Simulation summary

Si: silicon with 1 Al and 1 F added, in charge state +1, structure 38318f; PBEsol; total energy change from the initial state: -0.49 eV
HfO2: the (−111) surface of monoclinic HfO2 with 3 F and 3 H added, structure 88b77b; PBEsol; total energy change from the initial state: -1.45 eV